Computed values

Compound & Symmetry & System & Theory & Remark & Result \\
\hline
ZnTiF6 & Fm-3m & neutral Zn-on-Ti antisite, 32-atom cell & GGA-PBEsol & doubtful: two programs disagree under PBEsol & net spin moment of the cell 2 μB; largest spin moment on one atom 0.255 μB \\
Fe$_6$Ge$_2$P(10-10) & P-62m & film thickness 10.9 Å & MACE-MPA-0 (machine-learned potential) & - & surface energy 1.59 J/m2 \\
SrMg$_4$Ge$_3$ & P4/mmm & neutral vacancy on the Mg sublattice, supercell size: 32 atoms & rVV10 & - & density of states within about 0.4 eV of the Fermi level 0.231 states/eV per atom \\
Nb$_4$W$_5$Mo(101) & P4/mmm & film thickness 12.5 Å & r²SCAN & - & work function 3.62 eV \\
CoCu$_5$Sn$_6$(11-20) & R-3 & film thickness 3.5 Å & GGA-PBEsol & - & work function 4.35 eV \\
LaCe$_3$Co$_2$Ni$_2$N$_2$ & Fmmm & - & SevenNet-l3i5 (machine-learned potential) & - & bulk modulus 107 GPa \\
SrCa$_4$S$_5$(110) & C2/m & film thickness 11.4 Å & BEEF-vdW & doubtful: it includes the strain energy of another functional's geometry & surface energy 1.10 J/m2 \\
TaNb$_4$CN$_4$(110) & I4mm & film thickness 6.6 Å & r²SCAN & - & work function 2.91 eV \\
Fe$_3$PtPdNi$_3$ & P4mm & Ag substituting for Pd, 1 out of 4 & SOGGA11 & - & density of states within about 0.4 eV of the Fermi level 1.118 states/eV per atom; spin polarisation near the Fermi level -43.62 %; net spin moment of the cell 42.98 μB; largest spin moment on one atom 2.849 μB \\
Ni$_5$Cu$_4$ & I4/mmm & - & HSE12s & doubtful: the run may have ended in a false, metastable or unconverged electronic or spin state & density of states within about 0.2 eV of the Fermi level 0.207 states/eV per atom; spin polarisation near the Fermi level -8.13 %; largest spin moment on one atom 0.985 μB \\
HfNi$_2$Si$_2$ & I4/mmm & - & r²SCAN+rVV10 & - & density of states within about 0.4 eV of the Fermi level 0.525 states/eV per atom \\
Cd$_2$HgZnTe$_4$ & P-42m & Mn substituting for Zn, 1 out of 4 & LDA & doubtful: it includes the strain energy of another functional's geometry & substitution energy 1.30 eV \\
TaRu(100) & Cmmm & film thickness 12.2 Å & r²SCAN & - & surface energy 3.20 J/m2 \\
ZrAl2Si & I4/mmm & (100) surface, 3.8 Å film & GGA-PBEsol & - & surface energy 1.85 J/m2 \\
HfV$_8$W$_3$ & P3m1 & neutral Hf on the vanadium site (site 1 of 4), supercell size: 36 atoms & mBEEF & - & density of states within about 0.4 eV of the Fermi level 0.737 states/eV per atom \\
Mn2GeO4 & Pbam & (010) surface, 13.9 Å film & HSE & not the ground state & magnetic moment 1.43 μB/atom \\